We ran r²SCAN shifted to the HSE06 gap with spin–orbit coupling on At2 Fr1 K1 (space group R-3m) and found that its static refractive index n(0) is 1.85, its high-frequency dielectric constant is 3.42, its index of refraction n for 589 nm light is 1.93, its long-wavelength birefringence is 0.014, its Δn(589 nm) is 0.019 and its V-number is 12.
When Au1 N1 Ti3 (space group Pm-3m) is calculated with r²SCAN, the absolute local spin moment on Ti including SOC is 0.28 Bohr magnetons and the total spin magnetic moment with spin-orbit coupling is 1.28 μB per formula unit.